DFT results

| Compound | Space group | Case | Functional | Remark | Result |
|---|---|---|---|---|---|
| Hf2ZrNb2S10 | Cm | sheet, 2 layers | PBE+D3(BJ) | doubtful | N(E) within ~0.2 eV of E_F 0.336 states/eV per atom |
| titanium dihydride (TiH2) | - | (111)-oriented film, ~10 Å thick | PBE | - | N(E) within ~0.2 eV of E_F 0.745 states/eV per atom |
| GaAl2 | No. 12 | (001) surface, 4.7 Å thick | PBE | doubtful: the k-mesh, or the interpolation on it, may be too coarse | N(E) within ~0.2 eV of E_F 0.592 states/eV per atom |
| ordered Hf0.4Zr0.6N | No. 12 | (100) surface, 4.6 Å thick | PBEsol | - | N(E) within ~0.2 eV of E_F 0.324 states/eV per atom |
| RuNiSi4 | C2/m | (100) surface, 12.5 Å film | r2SCAN | - | N(E) within ~0.2 eV of E_F 0.331 states/eV per atom |
| ordered Sn0.5Ge0.25Si0.25 | - | (010)-oriented film, roughly 8 angstroms thick, using the ordered phase's crystallographic axes, outermost germanium atoms replaced by carbon | LDA | doubtful | N(E) within ~0.2 eV of E_F 0.354 states/eV per atom |
| NbSTe | No. 160 | isolated sheet, N = 3 layers | LDA (VWN) | - | N(E) within ~0.2 eV of E_F 1.077 states/eV per atom |
| TaPtS3Se | No. 6 | isolated sheet, 1L nanosheet | PBE+D3(BJ) | - | N(E) within ~0.2 eV of E_F 0.648 states/eV per atom |
| ordered Hf0.25Ti0.75N | No. 12 | (010) surface, 6.1 Å thick | LDA | - | N(E) within ~0.2 eV of E_F 0.474 states/eV per atom |
| hexagonal MnCoGe | No. 194 | (11-20) surface, 8.2 Å thick | optB86b-vdW | - | N(E) within ~0.2 eV of E_F 0.883 states/eV per atom; electron spin polarization in an energy window around E_F -15.15 %; maximum spin magnetic moment on a single atom 2.934 μB |
| AuIn2 | No. 225 | (111) surface, 3.9 Å thick | PBE | - | N(E) within ~0.2 eV of E_F 0.497 states/eV per atom |
| Hf2CN | P4/mmm | (110) surface, 9.1 Å film | rev-vdW-DF2 | - | N(E) within ~0.2 eV of E_F 0.183 states/eV per atom |